With r²SCAN, we obtain for Y substituting for Ag in AgAlTe2 [I-42d] (1 in 10) a cell parameter a of 6.430 Å, a lattice parameter c of 12.14 Å, an average distance from the dopant site to its 4 nearest neighbors of 2.973 Å and a volume change per atom of 2.071 %.
With SG4, we obtain for Ge-site Ga (site 1 of 3) in Sr₄SiGe₃ [Pmm2, No. 25] (1 in every 12 substituted) (remark: doubtful: it includes the strain energy of another functional's geometry) a substitution energy of 0.33 eV.
With HSE, we obtain for TiMo [Pm3̄m, No. 221] (remark: doubtful: it includes the strain energy of another functional's geometry) an enthalpy of mixing ΔH_mix with respect to pure Im3̄m molybdenum and Im3̄m titanium of -48.00 meV atom⁻¹.
Calculations on a neutral S vacancy (site 3 of 8) in BePbZn₆S₈ [Cm, No. 8] (32-site supercell) with HSE yield a theoretical maximum gap around the Fermi energy of 1.149 eV and a theoretical electronic gap between occupied and empty levels of 0.546 eV.